DFT results

- HfZr5N3 (space group Cmmm): r2SCAN meta-GGA magnetic moment 0.00 Bohr magnetons per atom
- Sr5Mo2N7 (space group P-1): r2SCAN+rVV10 magnetic moment 0.00 Bohr magnetons per atom
- Mn5PdS8 (space group F-43m): r2SCAN meta-GGA magnetic moment 0.64 Bohr magnetons per atom
- ZrFe10Si2 (space group Immm): r2SCAN meta-GGA magnetic moment 1.81 Bohr magnetons per atom